Computed values

Calculations on Hf₂VRu (P4/mmm) with DFT-r2SCAN (remark: not the ground state) yield a formation energy of -0.41 eV/atom.
Calculations on MgCuInTe₂S (Cm) with DFT-PBEsol yield a formation energy of -0.50 eV/atom.
With DFT-r2SCAN, we obtain for SnSi₃CGe₃ (R3m) a formation energy of 0.19 eV/atom.
With PET-OMat-S (machine-learned potential), we obtain for KGaBr₃ (C2/m) a formation energy of -1.35 eV/atom.
With MS1, we obtain for Sc3C (R-3c) (remark: doubtful: it includes the strain energy of another functional's geometry) a formation energy of -0.29 eV/atom.
With DFT-PBEsol, we obtain for In₃GaAs₃Sb (Pmm2) a formation energy of -0.16 eV/atom.
Calculations on In₂Ga₂N₃Sb (R3m) with PET-OMAD-S (machine-learned potential) yield a formation energy of 0.05 eV/atom.
Calculations on Mg2Zn3Se3TeS (Cm) with MACE-MPA-0+D3(BJ) (machine-learned potential) yield a formation energy of -0.84 eV/atom.
Calculations on SrAg₂Zn (R3m) with r2SCAN+SOC yield a formation energy of -0.19 eV/atom.
With DFT (LDA), we obtain for Hf₃STe₃Se₂ (P1) a formation energy of -1.15 eV/atom.
With DFT-PBEsol, we obtain for Co₂Cd₂Ge (P3̄m1) a formation energy of 0.03 eV/atom.
With DFT-r2SCAN, we obtain for Pd₂AgAs (Fm3̄m) a formation energy of -0.15 eV/atom.
Calculations on MgScGaS4 (Imma) with DFT-PBEsol yield a formation energy of -1.36 eV/atom.
With MACE-MPA-0 (machine-learned potential), we obtain for Sc₃AlO (Cmmm) a formation energy of -1.46 eV/atom.
Calculations on ZrPdNiGe (F4̄3m) with DFT-HSE06 yield a formation energy of -0.66 eV/atom.
With DFT-r2SCAN, we obtain for ZrAuCu₄ (P6/mmm) a formation energy of -0.10 eV/atom.
With MS1, we obtain for HfAuCuIn (F-43m) a formation energy of -0.37 eV/atom.
With DFT-HSE06, we obtain for LaAgZnGa2 (I-4m2) a formation energy of -0.53 eV/atom.
With DFT-HSE06, we obtain for Cu₂In₂SeSTe₂ (C2) a formation energy of -0.49 eV/atom.
With DFT-HSE06, we obtain for Ir4Ni2AlIn5 (I4/mmm) a formation energy of -0.34 eV/atom.
Calculations on Y₄PdZn (P4/mmm) with SevenNet-0 (machine-learned potential) yield a formation energy of -0.43 eV/atom.
With PET-OMat-S (machine-learned potential), we obtain for Sr₂ZnCd₃Ga₂Si₂ (C2) a formation energy of -0.30 eV/atom.
With DFT-PBEsol, we obtain for V₆CuPd (Pm3̄) a formation energy of -0.07 eV/atom.
Calculations on TiNb₂B₄ (Immm) with DFT-PBEsol yield a formation energy of -0.95 eV/atom.